Calculated properties

Crystal & Symmetry & System & experiment & Method & Remark & Result \\
\hline
Li$_2$ZnSiS$_2$Te$_2$ & C2, monoclinic & - & - & WC & - & calculated E$_g$ 1.77 eV \\
ZrCo$_5$ & F$\bar{4}$3m, cubic & -3.6% uniaxial strain along [111] & - & HSE06 hybrid DFT & - & density of states within about 0.2 eV of the Fermi energy 0.380 states/eV per atom; spin polarization near the Fermi level -7.91 %; maximum atom-resolved spin moment 1.889 μB \\
Mg$_2$Cu & Fm$\bar{3}$m, cubic & - & - & EAM (force field) & - & G$_{VRH}$ 2.71 GPa; E$_{Hill}$ 7.92 GPa; C$_{11}$ 46.41 GPa; C$_{12}$ 29.91 GPa; C$_{44}$ 0.99 GPa; ν$_H$ 0.463 \\
X2-yttrium monosilicate & - & -1% biaxial strain in the (001) plane & - & r2SCAN meta-GGA & - & longest Y–neighbour distance in the first coordination sphere 2.621 Å; strain along the (001) plane normal 0.533 % \\
Ta$_3$Mn$_8$Mg & P3m1, trigonal & on the lattice of Ta3Mn8Zn & - & DFT (PBEsol) & - & density of states within about 0.4 eV of the Fermi energy 1.178 states/eV per atom; spin polarization near the Fermi level 1.39 %; maximum atom-resolved spin moment 0.484 μB \\
zinc silicon diphosphide & Pna2$_1$, orthorhombic & -1.5% uniaxial strain along [100] & unstrained ZnSiP2 (I-42d): density = 3.39 g/cm³ (X-ray) & HSE06 hybrid DFT & - & lattice constant a 6.370 Å; b lattice parameter 7.634 Å; lattice constant c 6.219 Å; ρ 3.413 g/cm^3; nearest-neighbor distance averaged over all atoms 2.265 Å; minimum distance from Si to its nearest neighbors 2.231 Å \\
Nb$_3$Pd$_4$ & I4/mmm, tetragonal & - & - & r2SCAN meta-GGA & - & density of states within about 0.2 eV of the Fermi energy 0.740 states/eV per atom \\
Au$_5$SnSb & P4/mmm, tetragonal & - & - & HSE06 hybrid DFT & - & density of states within about 0.2 eV of the Fermi energy 0.274 states/eV per atom \\
SrLi$_2$Ni & Cmcm, orthorhombic & on the lattice of SrLi2Pd & - & SOGGA & - & calculated E$_g$ 0.00 eV \\
CdI2-type hafnium(IV) telluride & - & -3.6% biaxial strain in the (0001) plane & - & r2SCAN+D3(BJ) & - & strain along the (0001) plane normal 1.744 % \\
Mo$_3$VSe$_8$ & P$\bar{6}$m2, hexagonal & - & - & r2SCAN+D3(BJ) & - & atomic volume 20.5 Å^3/atom \\
In3BN2P2 & P3m1 & at 6 GPa & - & HSE06 hybrid DFT & - & calculated E$_g$ 0.00 eV \\
TaCu$_2$ & Cmcm, orthorhombic & - & - & PET-OMat-S (machine-learned potential) & - & G$_{VRH}$ 52.28 GPa; E$_{Hill}$ 141.6 GPa; ν$_H$ 0.354; longitudinal sound speed in the polycrystalline material 4.372 km s⁻¹; transverse sound velocity v$_t$ of the polycrystalline aggregate 2.077 km s⁻¹; elastic-constant Debye temperature T$_D$ 288.1 K \\
Hf$_4$CuAg$_3$Ge$_8$ & I$\bar{4}$2m, tetragonal & - & - & BEEF-vdW & - & density of states within about 0.4 eV of the Fermi energy 0.379 states/eV per atom \\
CsRb2MnO4 & I-42m & at 1 GPa & - & rMS-RPBEl & - & atomic volume 22.9 Å^3/atom \\
CdCr$_2$SnO$_6$ & R3, rhombohedral & - & - & r2SCAN meta-GGA & without LO-TO splitting & highest optical phonon frequency at Γ 652 cm-1 \\